Calculated properties

r2SCAN+rVV10 predicts that a gain peak (mostly the symmetric C-H stretch of CH3 bonded to N) in the infrared difference spectrum (after less before, reacting groups only, field normal to the surface, 20 cm-1 line width) of the step O-H* + Mo(NtBu)2(NMe2)2 → O-Mo(NtBu)2(NMe2)* + HNMe2 on low-cristobalite SiO2(101) (single-silanol coverage: 4.9 nm⁻²) (cell covering 1.6 square nanometres) (remark: such values missed their lab check in r2SCAN+rVV10; the product may have lower forms) has a harmonic frequency ω of 2962 cm-1.
RPBE at r2SCAN's lattice predicts that the Li_i–B_Si center in Si-I (charge 0, C3v symmetry, local vibrational mode: the 2nd highest of 2, 2-fold degenerate) has a vibrational wavenumber in the harmonic approximation using a cell with 64 sites and a single k point of 572 cm-1.
GGA-PBEsol predicts that the band of the antisymmetric N-H stretch of weakly hydrogen-bonded NH2 bonded to Si (2 modes per cell) at the reacting site before the step N-H* + SiMe3Cl → N-SiMe3* + HCl on β-Si3N4(0001) with 6.0 NH2/nm² and 6.0 NH/nm² (cell covering 1.5 square nanometres) (remark: such values missed their lab check in r2SCAN+rVV10) has an intensity-weighted harmonic frequency ΣI_iω_i/ΣI_i of 3509 cm-1.
GGA-PBEsol gives the band of the Si-H stretch of SiH bonded to Ge and two Si (mixed with the Si-H stretch of SiH bonded to two Ge and Si; one mode per cell) on hydrogen-terminated Si0.5Ge0.5(100) (2×1 reconstruction, one hydrogen atom at each end of every dimer) (cell covering 1.2 square nanometres) (remark: one random arrangement of the alloy) a harmonic frequency ω of 2092 cm-1.
GGA-PBEsol predicts that the band of the bend of OH bonded to Ge (the lower in wavenumber of 2 such; one mode per cell) at the reacting site after the step O-H* + Hf(NEtMe)4 → O-Hf(NEtMe)3* + HNEtMe on germanium (100)-(2×1) surface with one OH group and one hydrogen atom per dimer and the groups lined up on one side of the row (cell covering 1.3 square nanometres) (remark: the product may have lower forms) has a harmonic frequency ω of 951 cm-1.
GGA-PBEsol gives the band of the symmetric Si-C stretch of CH3 bonded to Si (one mode per cell) at the reacting site after the step O-H* + SiMe3(NMe2) → O-SiMe3* + HNMe2 on hydroxylated (111) facet of bixbyite-structured In2O3 with 3.4 bridged OH groups/nm² (cell covering 1.8 square nanometres) (remark: such values missed their lab check in r2SCAN+rVV10; the product may have lower forms) a harmonic frequency ω of 601 cm-1.
r2SCAN+rVV10 gives the band of the bend of OH bonded to two Hf (the 4th highest in wavenumber of 4 such; one mode per cell) at the reacting site before the step (O)2HfCl2* + H2O → (O)2HfCl(OH)* + HCl (earlier: HfCl4 binds at O-H and loses Cl as HCl, then the grafted group loses Cl as HCl to another O-H) on hydroxylated monoclinic HfO2(-111), with 2.3 terminal OH and 2.3 bridging OH per nm² (1.3 nm² cell) (remark: such values missed their lab check in r2SCAN+rVV10) a harmonic frequency ω of 730 cm-1 and a harmonic wavenumber with deuterium substituted for hydrogen of 537 cm-1.
rev-vdW-DF2 gives the band of the in-plane vibration of H bonded to three Cu (the lower in wavenumber of 2 such; one mode per cell) at the reacting site after the step aniline → NHPh* + H* (aniline dissociates at a bond to H) on clean (111) surface of copper (cell covering 0.9 square nanometres) (remark: such values missed their lab check in r2SCAN+rVV10; the product may have lower forms) a harmonic frequency ω of 775 cm-1.
GGA-PBEsol gives the band of the O-H stretch of OH bonded to two Al (the highest in wavenumber of 3 such; one mode per cell) on amorphous Al2O3 surface carrying 7.2 × 10¹⁴ OH/cm² (cell covering 1.1 square nanometres) (remark: such values missed their lab check in r2SCAN+rVV10; one small patch, and a learned potential made the glass) a harmonic frequency ω of 3770 cm-1.
r2SCAN meta-GGA gives the H_i–H_i center in hexagonal La2O3 (charge +2, at a 4-fold site of O, C1 but nearly Cs symmetry, local vibrational mode: the highest of 6, shared by the defect's H and H) a harmonic frequency ω of 3179 cm-1, a harmonic frequency with both H atoms of the defect replaced by D of 2322 cm-1 and a harmonic frequency ω with an O atom 0.99 Å away from the defect's H labeled as ¹⁸O instead of ¹⁶O of 3171 cm-1.
rev-vdW-DF2 gives the band of the bend of OH bonded to Ga (the 2nd highest in wavenumber of 4 such; 2 modes per cell) on hydroxylated β-Ga2O3(010) surface with 5.8 terminal and 5.8 bridging OH groups per nm² (cell covering 1.4 square nanometres) (remark: such values missed their lab check in r2SCAN+rVV10) an intensity-weighted harmonic frequency ΣI_iω_i/ΣI_i of 945 cm-1.
rev-vdW-DF2 gives the band of the bend of GaH bonded to three N (mixed with the skeletal bend at NH bonded to three Ga; one mode per cell) at the reacting site before the step H* + H* → H2(g) (at two bonded surface atoms (Ga-H and N-H)) on otherwise clean GaN(10-10) (cell covering 1.3 square nanometres) a harmonic frequency ω of 618 cm-1.
r2SCAN meta-GGA predicts that the H_i–V_Ga center in monoclinic GaInO4Zn [P2/m] (Ga and Zn ordered in rows, charge -2, Cs symmetry, local vibrational mode: the highest of 3, mainly a stretch of O-H) has a harmonic frequency ω of 3418 cm-1, a harmonic vibrational frequency of the deuterated defect (H → D) of 2490 cm-1 and a harmonic frequency ω with an O atom 0.98 Å away from the defect's H labeled as ¹⁸O instead of ¹⁶O of 3407 cm-1.
GGA-PBEsol predicts that the band of the Mo-O stretch of O bonded to Mo (one mode per cell) at the reacting site after the step MoOCl4 → MoOCl3* + Cl* on clean (111) surface of aluminum (cell covering 1.1 square nanometres) (remark: such values missed their lab check in r2SCAN+rVV10; the product may have lower forms) has a harmonic frequency ω of 965 cm-1.